Calculated properties

According to r2SCAN+rVV10, La6Sn2Te3Se [C2/m] has a shortest La–Se bond length of 3.14 Å, a shortest La–Sn bond length of 3.14 Å and a shortest La–Te bond length of 3.27 Å. According to r2SCAN+rVV10, Li3TlTh2Te6 [C2/m] has a shortest Li–Te bond length of 2.95 Å, a shortest Th–Te bond length of 2.98 Å and a shortest Tl–Te bond length of 3.35 Å.